Simulation summary

* PdTeICl (P-1), temperature: 300: Boltzmann equation in the hybrid HSE06+D3 mean lattice thermal conductivity at 300 K by the Boltzmann equation in HSE06 2.18 W/(m K), lattice thermal conductivity in its worst direction at 300 K by the Boltzmann equation in HSE06 1.14 W/(m K), ratio of the best direction's lattice thermal conductivity to the worst's at 300 K by the Boltzmann equation in HSE06 3.25, mean width of the phonons, as a share of their frequency, at 300 K by the Boltzmann equation in HSE06 1.80 %, share of the lattice thermal conductivity that is tunnelling between modes at 300 K by the Boltzmann equation in HSE06 5.00 %
* La2Sn2O7 pyrochlore, temperature: 300: Boltzmann equation in the hybrid HSE06 mean lattice thermal conductivity at 300 K by the Boltzmann equation in HSE06 6.47 W/(m K), lattice thermal conductivity in its worst direction at 300 K by the Boltzmann equation in HSE06 6.47 W/(m K), ratio of the best direction's lattice thermal conductivity to the worst's at 300 K by the Boltzmann equation in HSE06 1.00, mean width of the phonons, as a share of their frequency, at 300 K by the Boltzmann equation in HSE06 2.34 %, share of the lattice thermal conductivity that is tunnelling between modes at 300 K by the Boltzmann equation in HSE06 6.97 %
* defect chalcopyrite ZnGa2S4, temperature: 300: Boltzmann equation in the hybrid HSE06 mean lattice thermal conductivity at 300 K by the Boltzmann equation in HSE06 15.50 W/(m K), lattice thermal conductivity in its worst direction at 300 K by the Boltzmann equation in HSE06 13.78 W/(m K), ratio of the best direction's lattice thermal conductivity to the worst's at 300 K by the Boltzmann equation in HSE06 1.37, mean width of the phonons, as a share of their frequency, at 300 K by the Boltzmann equation in HSE06 0.89 %, share of the lattice thermal conductivity that is tunnelling between modes at 300 K by the Boltzmann equation in HSE06 0.44 %
* Mg4Te3Se (Pmm2), temperature: 300: Boltzmann equation in the hybrid HSE06 mean lattice thermal conductivity at 300 K by the Boltzmann equation in HSE06 10.85 W/(m K), lattice thermal conductivity in its worst direction at 300 K by the Boltzmann equation in HSE06 10.19 W/(m K), ratio of the best direction's lattice thermal conductivity to the worst's at 300 K by the Boltzmann equation in HSE06 1.17, mean width of the phonons, as a share of their frequency, at 300 K by the Boltzmann equation in HSE06 0.79 %, share of the lattice thermal conductivity that is tunnelling between modes at 300 K by the Boltzmann equation in HSE06 0.63 %
* zinc-blende BePo, temperature: 300: Boltzmann equation in the hybrid HSE06 mean lattice thermal conductivity at 300 K by the Boltzmann equation in HSE06 57.24 W/(m K), lattice thermal conductivity in its worst direction at 300 K by the Boltzmann equation in HSE06 57.24 W/(m K), ratio of the best direction's lattice thermal conductivity to the worst's at 300 K by the Boltzmann equation in HSE06 1.00, mean width of the phonons, as a share of their frequency, at 300 K by the Boltzmann equation in HSE06 0.50 %, share of the lattice thermal conductivity that is tunnelling between modes at 300 K by the Boltzmann equation in HSE06 0.00 %
* Ag1 In1 Mg2 Te4 (I-42m, tetragonal), temperature: 300: Boltzmann equation in the hybrid HSE06 mean lattice thermal conductivity at 300 K by the Boltzmann equation in HSE06 3.26 W/(m K), lattice thermal conductivity in its worst direction at 300 K by the Boltzmann equation in HSE06 3.22 W/(m K), ratio of the best direction's lattice thermal conductivity to the worst's at 300 K by the Boltzmann equation in HSE06 1.02, mean width of the phonons, as a share of their frequency, at 300 K by the Boltzmann equation in HSE06 1.46 %
* O4 Sb1 Y1 (P-1, triclinic), temperature: 300: Boltzmann equation in the hybrid HSE06 mean lattice thermal conductivity at 300 K by the Boltzmann equation in HSE06 5.48 W/(m K), lattice thermal conductivity in its worst direction at 300 K by the Boltzmann equation in HSE06 4.30 W/(m K), ratio of the best direction's lattice thermal conductivity to the worst's at 300 K by the Boltzmann equation in HSE06 1.45, mean width of the phonons, as a share of their frequency, at 300 K by the Boltzmann equation in HSE06 1.52 %, share of the lattice thermal conductivity that is tunnelling between modes at 300 K by the Boltzmann equation in HSE06 8.03 %
* Ag1 Cr1 F6 (P-1, triclinic), temperature: 300: Boltzmann equation in the hybrid HSE06 (remark: without scattering by spins) mean lattice thermal conductivity at 300 K by the Boltzmann equation in HSE06 1.98 W/(m K), lattice thermal conductivity in its worst direction at 300 K by the Boltzmann equation in HSE06 0.93 W/(m K), ratio of the best direction's lattice thermal conductivity to the worst's at 300 K by the Boltzmann equation in HSE06 3.29
* Se1 Si1 (Cmc2_1, orthorhombic), temperature: 300: Boltzmann equation in the hybrid HSE06+D3 mean lattice thermal conductivity at 300 K by the Boltzmann equation in HSE06 11.48 W/(m K), lattice thermal conductivity in its worst direction at 300 K by the Boltzmann equation in HSE06 1.67 W/(m K), ratio of the best direction's lattice thermal conductivity to the worst's at 300 K by the Boltzmann equation in HSE06 10.85, mean width of the phonons, as a share of their frequency, at 300 K by the Boltzmann equation in HSE06 1.20 %, share of the lattice thermal conductivity that is tunnelling between modes at 300 K by the Boltzmann equation in HSE06 0.00 %
* Al1 As1 S1 Zn1 (R3m, rhombohedral), temperature: 300: Boltzmann equation in the hybrid HSE06 mean lattice thermal conductivity at 300 K by the Boltzmann equation in HSE06 17.88 W/(m K), lattice thermal conductivity in its worst direction at 300 K by the Boltzmann equation in HSE06 17.82 W/(m K), ratio of the best direction's lattice thermal conductivity to the worst's at 300 K by the Boltzmann equation in HSE06 1.01, mean width of the phonons, as a share of their frequency, at 300 K by the Boltzmann equation in HSE06 1.00 %, share of the lattice thermal conductivity that is tunnelling between modes at 300 K by the Boltzmann equation in HSE06 1.00 %
* farringtonite Mg3(PO4)2 (P21/c), temperature: 300: Boltzmann equation in the hybrid HSE06 mean lattice thermal conductivity at 300 K by the Boltzmann equation in HSE06 6.39 W/(m K), lattice thermal conductivity in its worst direction at 300 K by the Boltzmann equation in HSE06 4.77 W/(m K), ratio of the best direction's lattice thermal conductivity to the worst's at 300 K by the Boltzmann equation in HSE06 1.74, mean width of the phonons, as a share of their frequency, at 300 K by the Boltzmann equation in HSE06 1.68 %, share of the lattice thermal conductivity that is tunnelling between modes at 300 K by the Boltzmann equation in HSE06 6.60 %
* Ho2O2S (P-3m1), temperature: 300: Boltzmann equation in the hybrid HSE06 mean lattice thermal conductivity at 300 K by the Boltzmann equation in HSE06 14.65 W/(m K), lattice thermal conductivity in its worst direction at 300 K by the Boltzmann equation in HSE06 10.92 W/(m K), ratio of the best direction's lattice thermal conductivity to the worst's at 300 K by the Boltzmann equation in HSE06 1.51, mean width of the phonons, as a share of their frequency, at 300 K by the Boltzmann equation in HSE06 1.13 %, share of the lattice thermal conductivity that is tunnelling between modes at 300 K by the Boltzmann equation in HSE06 0.64 %